First-principles data

1. PtSiTi (F-43m, cubic): PBEsol Poisson's ratio ν_H in the Hill approximation 0.320, polycrystalline P-wave velocity 5.554 km s⁻¹, v_t (polycrystal) 2.860 km s⁻¹, Debye temperature from elastic wave velocities 373.9 K
2. rock salt zinc monoxide: PBE Poisson's ratio ν_H in the Hill approximation 0.336, polycrystalline P-wave velocity 6.117 km s⁻¹, v_t (polycrystal) 3.038 km s⁻¹, Debye temperature from elastic wave velocities 468.5 K [experimental value: ZnO (P63mc): longitudinal speed of sound = 6340 m/s, Debye temperature = 419 K (298 K, from elastic constants, sound velocities); ZnO (wurtzite, P63mc): Poisson's ratio = 0.353 (single crystal, average computed from measured stiffnesses); ZnO (zincite, P63mc): transverse speed of sound = 2.95 km/s]
3. rock salt burnt lime: PBEsol Poisson's ratio ν_H in the Hill approximation 0.219, polycrystalline P-wave velocity 8.051 km s⁻¹, v_t (polycrystal) 4.831 km s⁻¹, Debye temperature from elastic wave velocities 667.4 K [experimental value: Poisson's ratio = 0.21 (300 K, isotropic average from elastic moduli), longitudinal speed of sound = 8.211 km/s (rock salt, single crystal, 298 K, Hill average from single-crystal constants, ultrasonic pulse), transverse speed of sound = 4.92 km/s (rock salt, 298 K, Hill average of single-crystal constants, ultrasonic pulse), Debye temperature = 654 K (lime, polycrystal, 298 K, from elastic constants, 98% dense)]
4. B2 AlIr, under an applied pressure of 10 GPa: PBEsol Poisson's ratio ν_H in the Hill approximation 0.322, polycrystalline P-wave velocity 5.662 km s⁻¹, v_t (polycrystal) 2.899 km s⁻¹, Debye temperature from elastic wave velocities 412.3 K